| Crystal | Space group | Method | Resistivity times mean free path along worst axis [×10⁻¹⁶ Ω m²] |
|---|---|---|---|
| ErPtZn | Pnma, #62 | r²SCAN | 33.8 |
| Zr3Cu2Au | P4mm | r²SCAN | 33.8 |
| Ta₁₄WIr | Cmmm, #65 | r²SCAN | 13.2 |
| Pt₂Zn₃ | Fdd2, #43 | r²SCAN | 15.4 |